Computed values

Crystal, Space group, System, Theory, Remark, Result
SrTiSiO5, #15, strontium monovacancy, r2SCAN with HSE06 band edges, further charges may be stable, number of unpaired spins in charge state +4 0.00; number of unpaired spins in charge state +2 0.00; number of unpaired spins in charge state -1 1; number of unpaired spins in charge state -2 0.00
CaMg2Rh (010) surface, #62, "Mg-terminated, with CaRh beneath", r²SCAN, -, E_surf 0.85 J m-2
Ag2VO2(AsO4), #2, "vanadium monovacancy, in the growth that favours it most", r2SCAN with HSE06 band edges, further charges may be stable, midgap formation energy 4.17 eV
Ce0.5La0.5Fe2P2, #139, randomly substituted solid solution, r²SCAN, -, ΔE_f -0.90 eV atom⁻¹
RbLaO2, R-3m, "La and Rb on each other's sites, charge: 0", r²SCAN, -, formation energy of a close antisite pair 2.22 eV
tetragonal PbTiO3, #99, "oxygen vacancy diffusion, ion charge: -2, path: the easiest", r2SCAN on a learned potential's paths, -, migration barrier 0.69 eV
C10H12CdN4O4, #2, "nitrogen monovacancy, site 2i at 0.23 0.12 0.24", DD-RSH-CAM, -, (0/+1) CTL above the VBM 1.46 eV; donor ionization energy (0/+1) 5.29 eV; acceptor ionization energy (−1/0) 3.76 eV; (−1/0) CTL below the CBM 3.00 eV
CoNbO4 (100) surface, #12, "O-terminated, with Nb beneath, from the bulk band edges", HSE, -, ionization potential 10.68 eV
Tl2TeF, #12, -, r2SCAN+rVV10, -, atomic volume 28.9 Å³/atom
BaFe4O7 (10-10) surface, #176, "BaFe2O4-terminated, with Fe4O6 beneath, from the bulk band edges", HSE, -, electron affinity 2.88 eV
Zn2Ni3O8 (110) surface, #12, "O-terminated, with O and Zn beneath, from the bulk band edges", HSE, -, ionization potential 8.22 eV
Sc4AsSe4, I4/m, "(110) surface, ending in half a plane of As over Sc", r²SCAN, -, workfunction 4.33 eV